Computed values

At the DFT (r2SCAN) level, ZrTi$_{2}$Ni$_{9}$ in R$\bar{3}$m, rhombohedral (structure optimized with r2SCAN) shows a mean Fermi velocity v$_{F}$ of 3.80 ×10⁵ m/s.
According to r²SCAN with spin–orbit coupling, NiAs-type nickel bismuthide (structure optimized with r2SCAN) has a mean Fermi velocity v$_{F}$ of 6.54 ×10⁵ m/s.
At the DFT (PBEsol) level, orthorhombic PdLaO3 in Pnma, orthorhombic (r²SCAN meta-GGA geometry, axes labelled b, a, c from longest to shortest) shows a mean Fermi velocity v$_{F}$ of 3.54 ×10⁵ m/s.
According to r²SCAN with spin–orbit coupling, Rh3Te8 in R-3 (r2SCAN structure) (remark: without dispersion, so weakly bound layers or chains may lie too far apart) has a mean Fermi velocity v$_{F}$ of 4.31 ×10⁵ m/s.
According to DFT (PBEsol), orthorhombic tungsten diphosphide (r²SCAN geometry, a < c < b setting) has a mean Fermi velocity v$_{F}$ of 4.60 ×10⁵ m/s.
According to hybrid DFT (HSE06), InTaSe$_{2}$ in P$\bar{6}$m2, hexagonal (structure optimized with r2SCAN) (remark: the lattice has imaginary phonons at 295 K in one or more functionals) has a mean Fermi velocity v$_{F}$ of 6.95 ×10⁵ m/s.
According to DFT (PBEsol), Heusler MgNi$_{2}$In in Fm$\bar{3}$m, cubic (structure optimized with r2SCAN) has a mean Fermi velocity v$_{F}$ of 6.61 ×10⁵ m/s.
At the DFT (r2SCAN) level, Ni$_{4}$B$_{3}$ in C2/c, monoclinic (r2SCAN-relaxed structure, b < a < c) shows a mean Fermi velocity v$_{F}$ of 3.02 ×10⁵ m/s.